γ′-Ni3Al (Pm-3m) by AM05 (remark: doubtful: the smearing may have much effect on the result) => magnetization M 0.0 μB/atom [experiment: saturation moment per atom 0.0575 μB (L12)]
Ti4SSe6Te (P3m1) by PET-MAD-S 1.6 (machine-learned potential) (remark: doubtful: it includes the strain energy of another functional's geometry) => formation energy from the elements -1.3 eV/atom
Cu2InGaO4 (P-3m1) by r²SCAN+D3(BJ) => CBM effective mass 0.49 mₑ
Sc<sub>2</sub>InGaO<sub>6</sub> (R3, rhombohedral) by PW91 => CBM effective mass 0.43 mₑ
InGaPSb (P3m1, trigonal), (0001) plane strained biaxially by +1.2% by PBE (remark: without LO-TO splitting) => highest-frequency Γ mode without LO–TO splitting 309 cm-1
LaPt5 (P6/mmm), +3% biaxial strain in the (0001) plane by PBE => density of states N(E) averaged over approximately E<sub>F</sub> ± 0.2 eV 0.680 states/eV per atom, strain energy per atom 31.07 meV atom⁻¹, average in-plane normal stress (+ tensile, − compressive) 7.764 GPa
CrVO<sub>3</sub> (R3c, rhombohedral) by PBEsol (remark: doubtful: two programs disagree under PBEsol) => magnetization M 1.0 μB/atom
PdPtSi<sub>2</sub> (Pmn2<sub>1</sub>, orthorhombic) by PBEsol => formation energy from the elements -0.7 eV/atom
Y2SnTiO6 (R32) by PBEsol+U => CBM effective mass 4.29 mₑ
Zr4Al2CN (P-3m1), -1.2% biaxial strain in the (0001) plane by PBEsol => density of states N(E) averaged over approximately E<sub>F</sub> ± 0.2 eV 0.384 states/eV per atom, strain energy per atom 4.093 meV atom⁻¹, average in-plane normal stress (+ tensile, − compressive) -3.168 GPa
Fe<sub>3</sub>Pt<sub>2</sub>Ni<sub>5</sub> (C2/m, monoclinic), +4.5% biaxial strain parallel to (001), zero out-of-plane strain by PET-OMat-S (machine-learned potential) => strain energy per atom 27.28 meV atom⁻¹, average in-plane normal stress (+ tensile, − compressive) 9.139 GPa
Cs<sub>4</sub>HfTiCl<sub>12</sub> (R-3m, rhombohedral), at p = 2 GPa by PET-OMat-S (machine-learned potential) => cell volume per atom 29 Å³ per atom
titanium(IV) carbide (P6<sub>3</sub>/mmc, hexagonal), +2% biaxial strain parallel to (10-10), zero out-of-plane strain by PBEsol => density of states N(E) averaged over approximately E<sub>F</sub> ± 0.2 eV 0.125 states/eV per atom, average in-plane normal stress (+ tensile, − compressive) 9.074 GPa
Hf<sub>3</sub>WSi<sub>2</sub> (C2, monoclinic) by AM05 => density of states N(E) averaged over approximately E<sub>F</sub> ± 0.4 eV 0.542 states/eV per atom
HfZr<sub>2</sub>TiO<sub>8</sub> (C2/m, monoclinic) by PBE => computed energy band gap 2.5 eV
1T-vanadium(IV) telluride (P-3m1, trigonal) by PW91 => magnetization M 0.2 μB/atom
hafnium(IV) silicate (Cmmm, orthorhombic) by PBE0@PBE => computed energy band gap 4.4 eV [experiment: HfSiO4 (amorphous): band gap 6.0 eV]
Cd<sub>4</sub>Mg<sub>3</sub>ZnTe<sub>8</sub> (I-4m2, tetragonal), at p = 1.5 GPa by HSE06@PBE => computed minimum direct band gap 2.151 eV
Li<sub>2</sub>ZnCdP<sub>2</sub> (P-4m2, tetragonal), uniaxially strained by -1% along [100] by PBE => unit-cell edge length c 5.963 angstrom, volumetric mass density 4.038 g cm⁻³, mean nearest-neighbour distance 2.541 angstrom, shortest center-to-vertex distance in the Zn coordination polyhedron 2.497 angstrom, longest center-to-vertex distance in the Zn coordination polyhedron 2.515 angstrom, mean transverse strain ε<sub>trans</sub> 0.207 %
KTlAl<sub>2</sub>F<sub>8</sub> (Cmmm, orthorhombic) by PBEsol => computed minimum direct band gap 5.777 eV
ZrTi6PtSi8 (Pm), at 5 GPa by LDA => density of states N(E) averaged over approximately E<sub>F</sub> ± 0.4 eV 0.513 states/eV per atom
Ge<sub>3</sub>Si<sub>3</sub>N<sub>8</sub> (Pm, monoclinic) by PBE => cell volume per atom 12 Å³ per atom
Hf<sub>2</sub>TiVO<sub>8</sub> (Cm, monoclinic), uniaxially strained by -1.5% along [001] by PBEsol => magnetization M 0.1 μB/atom
Co2IrPd2Si5 (P4mm) by WC => density of states N(E) averaged over approximately E<sub>F</sub> ± 0.2 eV 0.559 states/eV per atom
NaMgSb (P4/nmm, tetragonal), -3.6% biaxial strain parallel to (001), zero out-of-plane strain by PBE0@PBE => computed energy band gap 2.1 eV
BiSb3Se2Te3S (Cm), +2.4% shear strain between [010] and [100] by PBE+D3(BJ) => strain energy per atom 1.347 meV atom⁻¹, shear stress σ<sub>s</sub> 0.614 GPa
V<sub>2</sub>CrTa<sub>3</sub>C<sub>6</sub> (C2/m, monoclinic), (100) plane strained biaxially by +2.4% by PET-OMat-S (machine-learned potential) => strain energy per atom 18.76 meV atom⁻¹, average in-plane normal stress (+ tensile, − compressive) 12.11 GPa
PNbS4 (P-6m2) by PBE+D3(BJ) => density of states N(E) averaged over approximately E<sub>F</sub> ± 0.2 eV 0.612 states/eV per atom
Zr<sub>3</sub>Cl<sub>4</sub>F<sub>2</sub>, 2D form, uniaxial strain of -0.75% in the sheet plane, transverse to the shortest primitive vector by PBEsol => CBM depth below vacuum 3.0 eV
HfTeF<sub>2</sub> (P4/mmm, tetragonal), +2% biaxial strain parallel to (001), zero out-of-plane strain by PBEsol (remark: without LO-TO splitting) => highest-frequency Γ mode without LO–TO splitting 358 cm-1
Co<sub>5</sub>Pd (Amm2, orthorhombic), (001) plane strained biaxially by -1.5% by PBEsol => magnetization M 1.4 μB/atom
W<sub>2</sub>MoO<sub>9</sub> (Cmmm, orthorhombic), uniaxially strained by -1% along [010] by PBEsol => cell volume per atom 15 Å³ per atom